Crystal  Symmetry  System  Functional  Median mean free path of heat-carrying phonons [nm]  Median group speed of heat-conducting phonon modes [km/s]  Median relaxation time τ of the heat carriers [ps]
BaCuInF7  C2/c, no. 15  absolute temperature 300 K  r2SCAN meta-GGA  11  2.0  5.6
Na2ZnPt2O6  C2/m  at 600 K  r2SCAN meta-GGA  12  3.0  4.0